r2SCAN gives a neutral Te interstitial (Te_i) in Hg7ZnTe8 in No. 38 (supercell of 32 atoms) (remark: doubtful: the cell, or its vacuum, may be too small for this result) a calculated energy gap between occupied and unoccupied states of 0.000 eV.
HSE06 gives the KAsF6(010) surface in No. 12 (thickness t = 7.7 Å) a calculated lowest direct bandgap of 8.492 eV.
DD-r2SCANH gives S substituting for As (site 1 of 2) in CaAsSe3 in P1 (1 in 6) a calculated energy gap between occupied and unoccupied states of 0.582 eV, a total spin magnetic moment of the cell of 1 Bohr magnetons and a largest atomic spin magnetic moment of 0.259 Bohr magnetons.
HSE06 gives a neutral Au vacancy (8-fold site) in Au4In2Sb in P21/m (28-atom cell) a DOS near E_F (about ±0.4 eV) of 0.353 states/eV per atom.
PET-OMAD-S (machine-learned potential) gives Ti4NbCN4 in No. 139 a shear modulus (VRH average) of 163.7 GPa, an E_VRH of 406.4 GPa, a c11 of 471.6 GPa, a c12 of 202.0 GPa, a c13 of 109.3 GPa and a c33 of 574.0 GPa.
PBEsol+DMFT gives GdFeC2 in No. 38 a largest local d moment surviving at long times in the paramagnet of 0.546 Bohr magnetons, a largest equal-time local magnetic moment of any d shell of 1.819 Bohr magnetons and a quasiparticle mass enhancement of 1.525.
PBEsol predicts that the V5Ir4Pt(110) surface in No. 123 (thickness t = 7.7 Å) has a DOS near E_F (about ±0.2 eV) of 1.287 states/eV per atom.
MS1 gives a neutral Ta vacancy (VTa) (site 1 of 2) in Ta2MoAlN2 in No. 129 (supercell of 48 atoms) a DOS near E_F (about ±0.4 eV) of 0.310 states/eV per atom.
r2SCAN gives the (10-10) surface of Y6MoSb2 in P-62m (14.0 Å film) a work function φ of 2.87 eV.
PBEsol gives the (100) surface of Y2Pt2In3 in C2/m (9.5 Å film) a DOS near E_F (about ±0.2 eV) of 0.640 states/eV per atom.
r2SCAN gives the PbMn2Cl6(11-20) surface in No. 162 (thickness t = 12.9 Å) an ionization potential of 6.44 eV.
BEEF-vdW gives W replacing Co (WCo) in Mn2CoAl in No. 216 (25% W-doped) (remark: doubtful: the moment doesn't fit the electron count, so bands are partly filled on this k-mesh) a total spin magnetic moment of the cell of 24.12 Bohr magnetons and a largest atomic spin magnetic moment of 3.011 Bohr magnetons.